First-principles data

- ABC-type thermal ALD of Ir on Ir(111) (A = IrF$_{6}$, B = HI, C = H$_{2}$), doses: 10 Pa for 2 s then 100 Pa for 10 s then 100 Pa for 10 s, with 5 s purges: a mean-field microkinetic model on rev-vdW-DF2 (worse than guessing on published processes) (remark: this model missed its lab check; whether it grows is reversed if a metal atom can join or leave the film with one halogen; no growth of Ir; that may be false, as this functional puts deposition too far uphill) net Ir growth per cycle (100 °C) 0.00 atoms/nm², net Ir growth per cycle (200 °C) 0.00 atoms/nm², net Ir growth per cycle (300 °C) 0.00 atoms/nm², net Ir growth per cycle (400 °C) 0.0093 atoms/nm²